We ran (RPA+rSE)@PBEsol//r2SCAN+rVV10 on the reaction O(surface) + H2S(g) → S(surface) + H2O(g) on initially bare bixbyite In2O3(111), after replacing 1.7 O per nm² by S (1.78 nm² slab cell) (remark: not checked against measurements) and found that its mean energy of reaction for building up this coverage from zero is -0.98 eV.